Calculated properties

clean Al₀.₂₅Ga₀.₇₅N(101̄0) surface, reaction Ga(CH3)3(g) → Ga(CH3)2* + CH3* (dissociative adsorption; Ga(CH3)2 goes to the N atom and CH3 to the Ga atom) at two bonded surface atoms (bare Ga and bare N), 1.29 nm² surface cell by rev-vdW-DF2//r2SCAN+rVV10 (remark: not checked against measurements; one random arrangement of the alloy) → adsorption energy before reaction (negative if bound) -1.47 eV, reaction energy (from the separated reactants to the product) -2.32 eV
single Sn atom on suspended single-layer 1T-HfS₂ with one V_S in the top face by HSE06+rVV10 on r2SCAN+rVV10 geometries (remark: not checked against measurements; assumes that the spin changes freely) → barrier to pass through the sheet from where it lands (from above) 3.85 eV, barrier to pass through the sheet from where it lands (from below) 2.39 eV